Within OFR2, scheelite-type HfSiO₄ (I4₁/a) (biaxially strained by +2.4% in the (110) plane) is found to have a ΔE vs. the undeformed cell of 14.50 meV atom⁻¹ and an average of the two in-plane principal stresses (tension taken as positive) of 10.11 GPa.
SiTe₂ (Ibam) (biaxially strained by -0.75% in the (001) plane) was studied in vdW-DF-cx, where its ΔE vs. the undeformed cell equals 0.522 meV atom⁻¹ and its average of the two in-plane principal stresses (tension taken as positive) equals -0.282 GPa.
pyrite-type MgO₂ (biaxially strained by -4.5% in the (001) plane) was studied in GGA-PBEsol, where its ΔE vs. the undeformed cell equals 38.13 meV atom⁻¹ and its average of the two in-plane principal stresses (tension taken as positive) equals -15.32 GPa.
ZnIn₂Se₄ (P4̄2m) (biaxially strained by +2% in the (001) plane) was studied in GGA-PBEsol, where its ΔE vs. the undeformed cell equals 3.089 meV atom⁻¹ and its average of the two in-plane principal stresses (tension taken as positive) equals 0.907 GPa.
Within SevenNet-l3i5 (machine-learned potential), HfZr₂C₃ (P3m1) (biaxially strained by +0.8% in the (0001) plane) is found to have a ΔE vs. the undeformed cell of 1.357 meV atom⁻¹ and an average of the two in-plane principal stresses (tension taken as positive) of 1.637 GPa.
Within PET-OMat-S (machine-learned potential), cubic spinel Ge₃N₄ (uniaxial strain ε = +1.5% along [111]) is found to have a ΔE vs. the undeformed cell of 3.334 meV atom⁻¹ and a longitudinal stress in uniaxial tension (+) or compression (−) of 6.951 GPa.
Within MACE-MPA-0 (machine-learned potential), Heusler FeCo₂Ge (uniaxial strain ε = +1.6% along [111]) is found to have a ΔE vs. the undeformed cell of 3.032 meV atom⁻¹ and a longitudinal stress in uniaxial tension (+) or compression (−) of 5.036 GPa.
Within r²SCAN, A15 Cr₃Ge (biaxially strained by -3% in the (001) plane) (remark: doubtful) is found to have a ΔE vs. the undeformed cell of 38.60 meV atom⁻¹.
orthorhombic CdP₂ (uniaxial strain ε = -1.5% along [010]) was studied in GGA-PBEsol, where its ΔE vs. the undeformed cell equals 0.958 meV atom⁻¹ and its longitudinal stress in uniaxial tension (+) or compression (−) equals -0.885 GPa.
Within BLYP+D3(BJ), CaBi₂O₆ (P3̄1m) (biaxially strained by +1% in the (0001) plane) (remark: doubtful: it relaxed to a cell whose proportions differ from the given one's by over 8%) is found to have a ΔE vs. the undeformed cell of 1.734 meV atom⁻¹ and an average of the two in-plane principal stresses (tension taken as positive) of 1.794 GPa.
BaSrAgBi (F-43m) (+1.5% biaxial strain in the (111) plane) was studied in AM05, where its ΔE vs. the undeformed cell equals 2.562 meV atom⁻¹ and its average of the two in-plane principal stresses (tension taken as positive) equals 0.863 GPa.
Within rigid-ion Morse (force field), thortveitite (Sc₂Si₂O₇) (C2/m) (biaxially strained by +1.5% in the (100) plane) is found to have a ΔE vs. the undeformed cell of 4.998 meV atom⁻¹ and an average of the two in-plane principal stresses (tension taken as positive) of 4.523 GPa.